Computed values

Compound  Space group  Case  Functional  Remark  Result
amorphous oxide of In and Ga in the atomic ratio 3:1  -  O atom (bonded to 2 In and 1 Ga; 3.21 Å from the defect) at interstitial H (charge +1; as a hydroxyl; nearest metals In at 2.6 Å, In at 2.6 Å, Ga at 2.8 Å, In at 2.8 Å and In at 3.2 Å)  r2SCAN  such values missed their lab check; a learned potential made the glass; includes a lasting rearrangement of the glass  ¹⁷O C_Q 5.42 MHz; η_Q 0.34
free pair of neutral potassium and bromine atoms  -  lowest state found, positive when the dipole vector (− to +) points toward Br  scalar-relativistic r²SCAN  -  dipole moment at a separation of 0.2 Å 0.58 D; dipole moment at a separation of 0.25 Å -1.59 D; dipole moment at a separation of 0.3 Å -2.60 D; dipole moment at a separation of 0.35 Å -2.96 D; dipole moment at a separation of 0.4 Å -3.44 D; dipole moment at a separation of 0.45 Å -0.99 D
polar orthorhombic Hf0.5Zr0.5O2 (space group 29) with cation-site Be at 3.12% and compensating O vacancies on 1.56% of the O sublattice  -  relaxed lattice parameters and positions (zero stress), one Zr16Hf15BeO63 SQS, no configurational averaging  LDA  not checked against measurements  arithmetic mean of the Voigt and Reuss bulk moduli 216 GPa; Hill-averaged shear modulus 105 GPa
gaseous ReO2(OMe)  -  name: methoxodioxorhenium  PBE0-D3(BJ)//ωB97X-D3(BJ)  not checked against measurements  vertical ionisation energy (VIE) 9.15 eV; adiabatic ionisation energy 8.94 eV; electron affinity at the fixed neutral geometry 1.04 eV; adiabatic electron affinity 1.64 eV; negative-ion vertical detachment energy 2.28 eV
the reaction CO* → C* + O* on Ru/Si-terminated CsCl-type RuSi(110)  -  -  r²SCAN+rVV10//rev-vdW-DF2  the same calculation in rev-vdW-DF2 missed its lab check; a much lower path may exist  activation barrier relative to the adsorbed reactant 2.87 eV; apparent activation barrier, referenced to the gas-phase reactant 0.99 eV
process RuOI2(g) + e⁻ → RuI2(g) + O⁺(g) + 2e⁻  -  -  CCSD(T)//ωB97X-D3(BJ)  not checked against measurements; a large triples correction; a ground state's spin is unsure  thermodynamic threshold energy at 0 K 18.15 eV
clean Pt(110) surface after uptake of 9.2 Cl atoms/nm²  -  reaction 1/2 Cl2(g) → Cl(surface), surface unit cell of 0.87 nm²  rev-vdW-DF2//r²SCAN+rVV10  r2SCAN+rVV10 missed its lab check; its electronic state is in doubt; r2SCAN+rVV10's magnetism here may be an artefact  integral reaction energy at this coverage, averaged from zero coverage -1.57 eV; average ΔE of reaction over the coverage range from 6.9 per nm² to the present coverage -1.02 eV
the reaction SiI3OCH3* → SiI2OCH3* + I* on Si-terminated TaSi2(10-12)  -  -  r²SCAN+rVV10//rev-vdW-DF2  the same calculation in rev-vdW-DF2 missed its lab check  activation barrier relative to the adsorbed reactant 0.31 eV; apparent activation barrier, referenced to the gas-phase reactant -0.39 eV
AlN (aluminum nitride)  -  Si_N defect, charge +2, spin 3/2, about C3v symmetry, nucleus: Al with 3 N at 1.84 Å and 1 Si at 2.39 Å, 2.39 Å from the atom with the most spin, mean of 3 alike  HSE06  -  quadrupole coupling constant C_Q(²⁷Al) 16.5 MHz; quadrupolar asymmetry parameter η_Q 0.04; Voronoi atomic spin population ρ 0.162 electrons; N_s↑ − N_s↓ in the atom's PAW sphere 0.006 electrons; N_p↑ − N_p↓ in the atom's PAW sphere 0.041 electrons; d-projected spin magnetization within the atom's PAW sphere 0.021 electrons
isolated N atom on a suspended pristine bilayer of hexagonal SiO2  -  at the top of the permeation barrier  r²SCAN+rVV10  -  distortion energy of the sheet 0.03 eV; total spin magnetic moment 3 μ_B
aqueous [Co(C2H5O7P2)(H2O)4]⁻  -  octahedral, quartet, ligand bound by 2 phosphoryl O, protonated at alcohol O and phosphoryl O; ligand, in any protonation state: 1-hydroxyethane-1,1-diphosphonate  B3LYP-D4/C-PCM with no outer waters  -  O–H bond length for the most positively charged H 0.971 Å; zero-point vibrational energy 512.1 kJ/mol; coordination number of Co 6
V_O near the orthorhombic Hf0.5Zr0.5O2(100)/amorphous SiO2 interface  -  1.9 Å from interface 1 in a-SiO2, coordinated by 2 Si  HSE06  one site in one model; the defect moves or rebonds away from this site; a nearby site is lower; a lower state of another sort isn't counted; not converged with the cell's size; this method missed its lab check; includes rebonding  offset ΔQ of the potential energy minima in the configuration coordinate diagram, +2/0 28.3 amu^½ Å
otherwise passivated Si(110):H surface  -  reaction SiH2Br2(g) → SiH2Br* + Br* (dissociative adsorption) at two bonded surface atoms (bare Si and bare Si), 1.25 nm² surface cell  HSE06-D3(BJ)//r²SCAN+rVV10 with a ωB97M-V cluster correction  not checked against measurements  adsorption energy prior to reaction (negative values indicate binding) -0.62 eV; product energy relative to the isolated reactants -2.68 eV
amorphous InGaZnO4 (cooled at 270 K/ps)  -  O atom (bonded to 2 In and 1 Ga; to 3 In and 1 Ga without the defect; 2.55 Å from the defect) at an O vacancy holding two H (charge +2; as one H on metal and a hydroxyl; the missing O was bonded to 2 In and 1 Ga; nearest metals Ga at 1.8 Å, In at 2.4 Å, Zn at 2.9 Å, In at 3.0 Å and In at 3.7 Å)  r2SCAN  not checked against measurements; a learned potential made the glass; without the cell's charged background, about 0.2 eV higher per unit of positive charge; with the core hole its sign may differ  initial-state O 1s core-level shift (CLS) from the mean O binding energy in the defect-free film 0.33 eV; O 1s binding energy shift in the initial-state approximation, relative to the same atom without the defect -0.05 eV
surface reaction cyclo[C(CHCH3)CHCH(O)CHCH](ads) → cyclo[C(CCH3)CHCH(O)CHCH](ads) + H(ads) on Ru(10-11)  -  -  rev-vdW-DF2  -  r(C···H) of the scissile bond in the transition structure 1.64 Å; ν_imag of the transition state (magnitude, slab frozen) 783 cm-1; q_Bader(ads) at the TS -1.13 e; zero-point energy contribution to the forward activation barrier -0.14 eV
NiSi2 (nickel disilicide)  Fm-3m  Ni_Si defect  r²SCAN + dilute-defect thermodynamics with r²SCAN vibrations  not checked against measurements; which defect holds an off-stoichiometry is unsure  log10 of the equilibrium defect concentration per lattice site at 400 °C in the stoichiometric crystal -7.4; log10 of the equilibrium defect site fraction (per lattice site) at 400 °C, 0.2 at.% Ni excess -2.8; log10 of the equilibrium defect site fraction (per lattice site) at 400 °C, 0.2 at.% Si excess -10.8